Crystal & Space group & Functional & Bulk modulus [GPa] \\
\hline
HfW₂RuO₈ & Cmm2 & DFT (PBEsol) & 257 \\
B5P2AsSb2 & P1 & HSE06 hybrid DFT & 140 \\
Zr₂NiGe₂ & C2/m & DFT (PBEsol) & 155 \\
Sc₆AlGaO₂ & Fmmm & HSE03 & 98 \\
Rh₃GeBi₂ & Cmc2₁ & DFT (PBEsol) & 141 \\
InGa₄NAs₄ & Cm & DFT (PBEsol) & 74 \\
Hf₅ScRu₄Ni₂ & I4/mmm & MACE-MPA-0 (machine-learned potential) & 160 \\
LaY2Fe4Ni5 & C2 & MACE-MPA-0 (machine-learned potential) & 107 \\
Sr6Sn2O & P-3m1 & SevenNet-l3i5 (machine-learned potential) & 23 \\
AgAlSiSe₄ & I4̄ & DFT (PBEsol) & 38 \\
Sc₂VAsO₈ & I4̄m2 & PET-OMat-S+D3(BJ) (machine-learned potential) & 153 \\
Cd₄SeSPo₂ & I4̄ & WC & 46 \\
CdIn₂SiAs₄ & I4̄2m & DFT (PBEsol) & 61 \\
FrRbK₂Br₂Cl₂ & P2/m & PET-MAD-S 1.6 (machine-learned potential) & 14 \\
BaIr2As2 & I4/mmm & DFT (PBEsol) & 96 \\
LaZnSi & P6₃/mmc & DFT (PBEsol) & 84 \\
YRuRhSn & F4̄3m & DFT (PBEsol) & 162 \\
TaTi₂SiC₄ & P3m1 & DFT (PBEsol) & 191 \\
ScInN₂ & Pmma & MACE-MPA-0 (machine-learned potential) & 166 \\
MgAgCu & P4/nmm & PET-MAD-S 1.6 (machine-learned potential) & 73 \\
CoCu5 & Pm & r2SCAN meta-GGA & 164 \\
ScZr₄In₅ & P4/mmm & DFT (PBEsol) & 98 \\
In₆AlGaPtO₈ & F4̄3m & HSE06 hybrid DFT & 146 \\
Zn₃Al & R3̄m & SevenNet-0 (machine-learned potential) & 73 \\